Computed values

| Formula | System | Method | Charge on the Si atom from Hirshfeld population analysis (HPA) [e] | Hirshfeld charge on the propyl ligand [e] | Partial charge per F atom (Hirshfeld) [e] |
|---|---|---|---|---|---|
| gaseous Si(nPr)F3 | name: trifluoro(propyl)silane | ωB97X-D3(BJ) | 0.58 | 0.00 | -0.19 |